First-principles data

Crystal	Space group	System	Theory	Remark	⁶⁹Ga isotropic hyperfine coupling [MHz]	⁶⁹Ga anisotropic hyperfine parameter b (A∥ = a + 2b) [MHz]
wurtzite GaN	P63mc	Mn on Ga's site next to Si on Ga's site, charge 0, spin 5/2, about Cs symmetry, nucleus: Ga with 4 N at 1.90 to 1.96 Å, 3.19 Å from the atom with the most spin, mean of 2 alike	DD-PBE0 on HSE06 geometries	the isotropic part lacks core polarization	9.29	0.60